DFT results

A neutral gold antisite on the cesium site (AuCs) in orthorhombic CsRbAuP (Amm2) (32-atom simulation cell, with respect to the elemental phases) was studied in SCAN+rVV10 (remark: doubtful: it includes the strain energy of another functional's geometry), where its formation enthalpy equals 0.63 eV.
A neutral Ga-on-Al antisite in InGa2AlP4 (Pmm2) (32-atom cell, from the pure elements) was studied in r2SCAN meta-GGA, where its formation enthalpy equals 0.47 eV.
Within r2SCAN meta-GGA, a neutral palladium antisite on the cobalt site (PdCo) (next to 1 Pd and 6 Te) in rhombohedral Co₂PdNiTe₆ (R3) (30-atom simulation cell, with respect to the elemental phases) (remark: doubtful: it relaxed to a cell whose proportions differ from the given one's by over 8%) is found to have a formation enthalpy of -0.65 eV.
Within HSE06 hybrid DFT, a neutral Ag-on-Ca antisite in Ca2AgGa3Al4 (P-4m2) (30-atom cell, from the pure elements) (remark: doubtful: it includes the strain energy of another functional's geometry) is found to have a formation enthalpy of 2.37 eV.
A neutral oxygen vacancy (VO) (site 2 of 4) in triclinic Na₄TiO₄ (P1̄) (36-atom simulation cell, with respect to the elemental phases) was studied in MACE-MPA-0+D3(BJ) (machine-learned potential), where its formation enthalpy equals 6.37 eV.
Within DFT (PBEsol), a neutral gold antisite on the zinc site (AuZn) in rhombohedral PdAu₂Zn₂ (R3̄m) (35-atom simulation cell, with respect to the elemental phases) is found to have a formation enthalpy of 0.78 eV.
A neutral carbon antisite on the germanium site (CGe) (site 3 of 6) in monoclinic Ge₆Si₅C₃ (Cm) (28-atom simulation cell, with respect to the elemental phases) was studied in r2SCAN+SOC (remark: doubtful: it includes the strain energy of another functional's geometry), where its formation enthalpy equals 1.53 eV.
Within r2SCAN+rVV10, a neutral cobalt antisite on the niobium site (CoNb) in cubic NbCo₂Cu (Fm3̄m) (32-atom simulation cell, with respect to the elemental phases) (remark: doubtful) is found to have a formation enthalpy of 0.52 eV.